Calculated properties

crystal, system, method, calculated gap of the thin slab with its surface states (before the step) [eV], "highest occupied level of the slab (before the step, relative to vacuum) [eV]", "lowest unoccupied level of the slab (before the step, relative to vacuum) [eV]", calculated gap of the thin slab with its surface states (at the transition state) [eV], "calculated gap of the thin slab with its surface states (after the step, with any gaseous product gone) [eV]", "highest occupied level of the slab (after the step, with any gaseous product gone, relative to vacuum) [eV]"
α-cristobalite SiO2(101) with 4.9 single silanols per nm², "reaction O-AlMe2* + OH → O-AlMe(OH)* + Me (ligand's substitution by a radical; following O-H* + AlMe3 → O-AlMe2* + CH4; the grafted Al is bonded to one O and one OH of the surface), 1.63 nm² cell", HSE06-D3(BJ)//r²SCAN+rVV10, 5.93, -7.30, -1.37, 3.31, 6.73, -8.02